We ran DFT-r2SCAN on trigonal NiLaO$_6$Br (space group P312, #149) (spin spiral with a rotation angle of 120°) and found that its maximum spin magnetic moment on a single atom is 1.642 Bohr magnetons and its energy relative to the FM-initialized state is -6.171 meV per Ni atom.
When Ca2AlCrF10 (space group P-1) (at 6 GPa) is calculated with OFR2, the maximum spin magnetic moment on a single atom is 2.792 Bohr magnetons.